First-principles data

compound	case	method	remark	result
reaction MoHCp(CO)3* + O* → MoHCp(CO)2* + CO2* on Mo(110) precovered with 11.4 O per nm²	periodic surface cell of 1.75 square nanometres	harmonic transition-state theory on RPBE//rev-vdW-DF2	a bond is so stretched that an adsorbate may be little more than its pieces; it may split as it lands; the layer rearranges into a lower form than its reference; the layer has a lower arrangement that the search missed; the barrier may be far too high, as the path may not begin at the reactant's lowest pose; the layer rearranges into a higher form than its reference, and a lower one may exist; may be too fast, as any rise to the separated fragments isn't counted	common logarithm of the rate constant of the forward reaction in s⁻¹ per site, at 200 °C and unit coverages -16.7; common logarithm of the rate constant of the forward reaction in s⁻¹ per site, at 300 °C and unit coverages -11.5; common logarithm of the rate constant of the forward reaction in s⁻¹ per site, at 400 °C and unit coverages -7.8
splitting of RhCl(PF3)2* into RhCl(PF3)* and PF3* on the (111) face of rhodium with preadsorbed aluminum at 11.4 × 10¹⁴ cm⁻²	periodic surface cell of 1.57 square nanometres	harmonic transition-state theory on optB88-vdW//rev-vdW-DF2	the same calculation in rev-vdW-DF2 missed its lab check on clean surfaces' barriers; the surface itself rearranges; the layer rearranges into a lower form than its reference; an adsorbed state may be short-lived; it may split as it lands; counts from the reactant's rearranged layer; the top may be too high, as its layer is in a higher form than the reactant's; the search may have missed a lower arrangement of the layer; may be too fast, as any rise to the separated fragments isn't counted	lg(k_fwd/s⁻¹) at 200 °C 1.6; lg(k_fwd/s⁻¹) at 300 °C 3.6; lg(k_fwd/s⁻¹) at 400 °C 5.1
CH2CHCH(CH2)O* + O* -> CH2CCH(CH2)O* + OH* on Ir (100)	-	harmonic transition-state theory on RPBE//rev-vdW-DF2	-	common logarithm of the rate constant of the forward reaction in s⁻¹ per site, at 200 °C and unit coverages 1.3; common logarithm of the rate constant of the forward reaction in s⁻¹ per site, at 300 °C and unit coverages 3.3; common logarithm of the rate constant of the forward reaction in s⁻¹ per site, at 400 °C and unit coverages 4.8; common logarithm of the rate constant of the back reaction in s⁻¹ per site, at 300 °C and unit coverages 1.5
reaction Cu(hfac)(cod)* → Cu(hfac)* + cod* on Al-terminated θ-CuAl2(001) precovered with 1.6 CH3CH(CH2)CH3 per nm²	1.83 nm² cell, cod: 1,5-cyclooctadiene, hfac: hexafluoroacetylacetonate	harmonic transition-state theory on optB88-vdW//rev-vdW-DF2	the same calculation in rev-vdW-DF2 missed its lab check on clean surfaces' barriers; the surface itself rearranges; an adsorbed state may be short-lived; it may split as it lands; the layer has a lower arrangement that the search missed; the saddle has no imaginary mode on a rigid slab; the layer rearranges into a lower form than its reference; may be too fast, as any rise to the separated fragments isn't counted; further bonds break past the saddle	lg(k_fwd/s⁻¹) at 200 °C 2.2; lg(k_fwd/s⁻¹) at 300 °C 4.2; lg(k_fwd/s⁻¹) at 400 °C 5.6
dissociation of adsorbed RuCl4 into adsorbed RuCl3 and Cl on Al-precovered Ru(0001) (13.8 Al atoms per nm²)	periodic surface cell of 1.02 square nanometres	harmonic transition-state theory on rev-vdW-DF2	this method missed its lab check on clean surfaces' barriers; may be too fast, as any rise to the separated fragments isn't counted; further bonds break past the saddle	lg(k_fwd/s⁻¹) at 200 °C 9.5; lg(k_fwd/s⁻¹) at 300 °C 10.2; lg(k_fwd/s⁻¹) at 400 °C 10.6; log10 γ at 300 °C, γ = reaction probability per gas-surface collision 0.0
reaction SiH3CH3* → CH3* + SiH3* on Ni-terminated δ-Ni2Si(100) (axes b < a < c) precovered with 2.9 CH2CHCH2 per nm²	periodic surface cell of 1.05 square nanometres	harmonic transition-state theory on optB88-vdW//rev-vdW-DF2	the same calculation in rev-vdW-DF2 missed its lab check on clean surfaces' barriers; the layer rearranges into a higher form than its reference, and a lower one may exist; the barrier may be too high, as the path starts above the reactants' lowest state; an earlier saddle may be higher	lg(k_fwd/s⁻¹) at 200 °C -1.0; lg(k_fwd/s⁻¹) at 300 °C 1.4; lg(k_fwd/s⁻¹) at 400 °C 3.0; common logarithm of the rate constant of the back reaction in s⁻¹ per site, at 300 °C and unit coverages 5.3
reaction Si2H6* + F* → SiH3SiH2* + HF* on Si-terminated tetragonal MoSi2(112) precovered with 14.5 F per nm²	periodic surface cell of 1.24 square nanometres	harmonic transition-state theory on optB88-vdW//rev-vdW-DF2	the same calculation in rev-vdW-DF2 missed its lab check on clean surfaces' barriers; the surface itself rearranges; the layer rearranges into a lower form than its reference; the layer has a lower arrangement that the search missed; the barrier may be too high, as the path starts above the reactants' lowest state; the layer rearranges into a higher form than its reference, and a lower one may exist; may include a further rebuilding of the surface	common logarithm of the rate constant of the forward reaction in s⁻¹ per site, at 200 °C and unit coverages -18.2; common logarithm of the rate constant of the forward reaction in s⁻¹ per site, at 300 °C and unit coverages -12.9; common logarithm of the rate constant of the forward reaction in s⁻¹ per site, at 400 °C and unit coverages -9.1